DFT results

GdRhIn2 (Cmcm)
functional: DFT-r2SCAN
calculated density: 9.30 g/cm³
energy above the convex hull of competing phases: -19 meV per atom
E_coh: 4.27 eV/atom
density of states at the Fermi energy: 0.49 per eV per atom

VOBr (Pmmn)
functional: r²SCAN+rVV10
calculated density: 4.54 g/cm³
energy above the convex hull of competing phases: 17 meV per atom
E_coh: 5.09 eV/atom
experimental value: density 4.53 g/cm³ (X-ray density)

Ba7Ga32SnO56 (C2)
functional: DFT-r2SCAN
calculated density: 4.89 g/cm³
energy above the convex hull of competing phases: 36 meV per atom
E_coh: 5.02 eV/atom

CuPt-ordered In0.5Ga0.5P (R3m)
functional: DFT-r2SCAN
calculated density: 4.45 g/cm³
energy above the convex hull of competing phases: 42 meV per atom
E_coh: 3.41 eV/atom

Li8Hg (I4/mmm)
functional: DFT-r2SCAN
calculated density: 2.48 g/cm³
energy above the convex hull of competing phases: 5 meV per atom
E_coh: 1.58 eV/atom
density of states at the Fermi energy: 0.41 per eV per atom

Zn3BeSe4 (I-42m)
functional: DFT-r2SCAN
calculated density: 5.10 g/cm³
energy above the convex hull of competing phases: 10 meV per atom
E_coh: 3.15 eV/atom

ordered Mg0.2Zn0.8S (I-4)
functional: DFT-r2SCAN
calculated density: 3.67 g/cm³
energy above the convex hull of competing phases: 13 meV per atom
E_coh: 3.34 eV/atom

Nb3Sb2Te5 (P42/mnm)
functional: DFT-r2SCAN
calculated density: 7.95 g/cm³
energy above the convex hull of competing phases: 1 meV per atom
E_coh: 4.03 eV/atom

Ag2BeSiO4 (I-4)
functional: DFT-r2SCAN
calculated density: 5.92 g/cm³
energy above the convex hull of competing phases: 9 meV per atom
E_coh: 5.13 eV/atom

Nb8FeRh23 (P4/mmm)
functional: DFT-PBEsol
calculated density: 11.61 g/cm³
energy above the convex hull of competing phases: 14 meV per atom
density of states at the Fermi energy: 0.55 per eV per atom

Rh3Cu2Sb (P-3m1)
functional: DFT-r2SCAN
calculated density: 11.02 g/cm³
energy above the convex hull of competing phases: 0 meV per atom
E_coh: 4.65 eV/atom
density of states at the Fermi energy: 0.66 per eV per atom

anti-bixbyite Mg3N2
functional: DFT-r2SCAN
calculated density: 2.74 g/cm³
energy above the convex hull of competing phases: -366 meV per atom
E_coh: 3.86 eV/atom
experimental value: density 2.71 g/cm³ (body-centred cubic), cohesive energy 442.96 kcal/mol (enthalpy of atomisation at 298.15 K)

Re5Co2 (R-3m)
functional: DFT-r2SCAN
calculated density: 17.91 g/cm³
energy above the convex hull of competing phases: 206 meV per atom
E_coh: 6.54 eV/atom
density of states at the Fermi energy: 0.86 per eV per atom

Ag2SiS3 (P21/c)
functional: r²SCAN+rVV10
calculated density: 4.49 g/cm³
energy above the convex hull of competing phases: 7 meV per atom
E_coh: 3.85 eV/atom
experimental value: density 4.3988 g/cm³ (monoclinic, calculated from X-ray cell)

Zr2V6Sb9 (P4/nmm)
functional: DFT-PBEsol
calculated density: 7.96 g/cm³
energy above the convex hull of competing phases: 27 meV per atom
density of states at the Fermi energy: 0.65 per eV per atom

orthorhombic ZnSb (Pbca)
functional: DFT-r2SCAN
calculated density: 6.35 g/cm³
energy above the convex hull of competing phases: 1 meV per atom
E_coh: 2.08 eV/atom
experimental value: density 6.33 g/cm³ (orthorhombic, 298 K)

PbDy2Te4 (P2/m)
functional: r²SCAN+rVV10
calculated density: 7.05 g/cm³
energy above the convex hull of competing phases: 36 meV per atom

BaGd2MgO5 (P4/mbm)
functional: DFT-r2SCAN
calculated density: 7.28 g/cm³
energy above the convex hull of competing phases: 135 meV per atom
E_coh: 6.11 eV/atom

Rb16Fe15PtF48 (Fmmm)
functional: r²SCAN+U
calculated density: 4.68 g/cm³
energy above the convex hull of competing phases: 45 meV per atom

Be32Se31Br (P-43m)
functional: DFT-r2SCAN
calculated density: 4.23 g/cm³
energy above the convex hull of competing phases: 40 meV per atom
E_coh: 4.04 eV/atom
density of states at the Fermi energy: 0.07 per eV per atom

Sr2SnSe4 (Ama2)
functional: DFT-r2SCAN
calculated density: 4.68 g/cm³
energy above the convex hull of competing phases: 4 meV per atom
E_coh: 3.96 eV/atom

hexagonal GeSb4Te7 (P-3m1)
functional: r²SCAN+rVV10
calculated density: 6.35 g/cm³
E_coh: 2.85 eV/atom
experimental value: density 6.503 g/cm³ (trigonal, calculated from lattice parameters)

Sc2N (R-3m)
functional: DFT-r2SCAN
calculated density: 3.60 g/cm³
energy above the convex hull of competing phases: 49 meV per atom
E_coh: 5.70 eV/atom
density of states at the Fermi energy: 0.74 per eV per atom

Bi2SeS2 (R-3m)
functional: r²SCAN+rVV10
calculated density: 6.86 g/cm³
energy above the convex hull of competing phases: 42 meV per atom
E_coh: 3.20 eV/atom